Within rev-vdW-DF2, the band of the N-C stretch of CH2 bonded to C and N (mixed with the N-C stretch of CH3 bonded to N; 2 modes per cell) at the reacting site after the step N-H* + Hf(NEtMe)4 → N-Hf(NEtMe)3* + HNEtMe on NH2-terminated α-cristobalite SiO2(101) (4.9 NH2/nm²) (1.6 nm² cell) (remark: not checked against measurements; one of several forms of this termination; the product may have lower forms) is found to have an IR band intensity per simulation cell (electric field along the surface normal) of 34 km/mol.
Within r2SCAN+rVV10, the band of the umbrella of CH3 bonded to C (one mode per cell) at the reacting site after the step Si-H* + Si(nPr)Cl3 → Si-Si(nPr)Cl2* + HCl on H-passivated Si(100)-2×1 surface made up of H–Si–Si–H dimers (1.2 nm² cell) (remark: not checked against measurements; the product may have lower forms) is found to have an IR band intensity per simulation cell (electric field along the surface normal) of 2.4 km/mol.
The band of the antisymmetric stretch of H bonded to two B (one mode per cell) at the reacting site after the step N-H* + B2H6 → N-B2H5* + H2 on β-Si3N4(0001) with 6.0 NH2 and 6.0 NH per nm² (1.5 nm² cell) was studied in PBEsol (remark: not checked against measurements; the product may have lower forms), where its IR band intensity per simulation cell (electric field along the surface normal) equals 0.7 km/mol.